Simulation summary

Q: What does r2SCAN+U+rVV10 give for TlMnSn₂Cl₈ [P1̄]?
A: The magnitude of m_s(Mn) with SOC is 3.77 μB and the net spin moment μ_S from a spin-orbit calculation is 4.00 μB per formula unit.

Task: estimate the r2SCAN+rVV10 result for Hf₂VTe₆ [C2/m].
Answer: magnitude of m_s(V) with SOC 1.86 μB

Task: estimate the DFT-r2SCAN result for ScTaCo₄ [F4̄3m].
Answer: magnitude of m_s(Sc) with SOC 0.25 μB, magnitude of m_s(Ta) with SOC 0.37 μB, magnitude of m_s(Co) with SOC 1.39 μB and net spin moment μ_S from a spin-orbit calculation 4.28 μB per formula unit

Task: estimate the DFT-r2SCAN result for Hf2RhIn [P4/mmm].
Answer: magnitude of m_s(Hf) with SOC 0.18 μB

Task: estimate the DFT-r2SCAN result for W2FePt [I4/mmm].
Answer: magnitude of m_s(Fe) with SOC 2.58 μB

Q: What does DFT-r2SCAN give for Fe₅Pd₂Pt₅ [C2/m]?
A: The magnitude of m_s(Pd) with SOC is 0.22 μB, the magnitude of m_s(Pt) with SOC is 0.40 μB and the net spin moment μ_S from a spin-orbit calculation is 18.23 μB per formula unit.

Q: What does r2SCAN+rVV10 give for FrZnCmS₃ [Cmcm]?
A: The Cm spin moment magnitude (with SOC) is 6.49 μB.

Q: What does DFT-r2SCAN give for VCr₃Ir₁₂ [P4/mmm]?
A: The magnitude of m_s(V) with SOC is 0.30 μB, the magnitude of m_s(Cr) with SOC is 2.38 μB and the net spin moment μ_S from a spin-orbit calculation is 4.47 μB per formula unit.

Task: estimate the DFT-r2SCAN result for Hf₃FeZn₂ [Cmmm].
Answer: magnitude of m_s(Hf) with SOC 0.24 μB, magnitude of m_s(Fe) with SOC 1.71 μB and net spin moment μ_S from a spin-orbit calculation 0.25 μB per formula unit

Q: What does r2SCAN+U give for Li4FeSnO6 [C2]?
A: The magnitude of m_s(Fe) with SOC is 3.37 μB.

Task: estimate the DFT-r2SCAN result for Rh₅PtGa₄ [P4/mmm].
Answer: magnitude of m_s(Rh) with SOC 0.02 μB, magnitude of m_s(Pt) with SOC 0.03 μB and net spin moment μ_S from a spin-orbit calculation 0.09 μB per formula unit

Task: estimate the r2SCAN+rVV10 result for MgPu₂Cl₆ [C2/m].
Answer: magnitude of m_s(Pu) with SOC 4.98 μB and net spin moment μ_S from a spin-orbit calculation 11.74 μB per formula unit

Task: estimate the DFT-r2SCAN result for K4HgNp3O12 [Im-3m].
Answer: magnitude of m_s(Np) with SOC 0.89 μB

Task: estimate the DFT-r2SCAN result for Yb₂SnNbO₆ [C2/m].
Answer: magnitude of m_s(Yb) with SOC 0.40 μB and net spin moment μ_S from a spin-orbit calculation 0.74 μB per formula unit

Q: What does DFT-r2SCAN give for Ti₂Ir₅ZnB₂ [P4/mbm]?
A: The magnitude of m_s(Ti) with SOC is 0.35 μB.

Q: What does DFT-r2SCAN give for Mg3VAu12 [P4/mmm]?
A: The magnitude of m_s(V) with SOC is 2.70 μB.

Q: What does r2SCAN+U+rVV10 give for Mn2AuI8 [C2/m]?
A: The magnitude of m_s(Mn) with SOC is 4.45 μB and the net spin moment μ_S from a spin-orbit calculation is 9.08 μB per formula unit.

Q: What does DFT-r2SCAN give for Ta2CrFe [P4/mmm]?
A: The magnitude of m_s(Fe) with SOC is 1.16 μB.

Q: What does DFT-r2SCAN give for CeBiOSe₂ [P4/nmm]?
A: The magnitude of m_s(Ce) with SOC is 0.77 μB.

Q: What does r2SCAN+rVV10 give for rhenium(IV) bromide [C2/m]?
A: The magnitude of m_s(Re) with SOC is 1.01 μB.

Task: estimate the DFT-r2SCAN result for Ti8CoAu3 [P4/mmm].
Answer: magnitude of m_s(Co) with SOC 1.24 μB

Task: estimate the DFT-r2SCAN result for GdHfN2 [R-3m].
Answer: magnitude of m_s(Gd) with SOC 6.88 μB

Q: What does DFT-r2SCAN give for Li₂PaTiS₄ [P2/m]?
A: The magnitude of m_s(Pa) with SOC is 0.83 μB and the magnitude of m_s(Ti) with SOC is 1.24 μB.

Q: What does DFT-r2SCAN give for KLiPu₂S₄ [Cmcm]?
A: The magnitude of m_s(Pu) with SOC is 4.54 μB and the net spin moment μ_S from a spin-orbit calculation is 9.68 μB per formula unit.

Q: What does r2SCAN+U give for Ba₂BiFeO₅ [Cmc2₁]?
A: The magnitude of m_s(Fe) with SOC is 3.67 μB.

Task: estimate the DFT-r2SCAN result for MgNbTeO6 [P-31c].
Answer: magnitude of m_s(Nb) with SOC 0.15 μB and net spin moment μ_S from a spin-orbit calculation 0.98 μB per formula unit

Q: What does DFT-r2SCAN give for Ti5Co4Au [P4/mmm]?
A: The magnitude of m_s(Ti) with SOC is 0.26 μB, the magnitude of m_s(Co) with SOC is 1.39 μB and the net spin moment μ_S from a spin-orbit calculation is 4.46 μB per formula unit.

Task: estimate the DFT-r2SCAN result for Rb3ReF8 [P63mc].
Answer: magnitude of m_s(Re) with SOC 0.96 μB and net spin moment μ_S from a spin-orbit calculation 1.97 μB per formula unit

Q: What does r2SCAN+rVV10 give for CsRb₂NpCl₈ [P2/m]?
A: The magnitude of m_s(Np) with SOC is 2.46 μB, the magnitude of m_s(Cl) with SOC is 0.02 μB and the net spin moment μ_S from a spin-orbit calculation is 2.53 μB per formula unit.

Task: estimate the r2SCAN+U result for Tl₅U₂Br₁₂ [C2/m].
Answer: magnitude of m_s(U) with SOC 2.21 μB and net spin moment μ_S from a spin-orbit calculation 4.76 μB per formula unit

Task: estimate the r2SCAN+rVV10 result for Na₂NpI₈ [C2/m].
Answer: magnitude of m_s(Np) with SOC 2.92 μB and net spin moment μ_S from a spin-orbit calculation 2.33 μB per formula unit

Task: estimate the r2SCAN+U result for TlWF₆ [P1̄].
Answer: magnitude of m_s(W) with SOC 0.43 μB and net spin moment μ_S from a spin-orbit calculation 0.96 μB per formula unit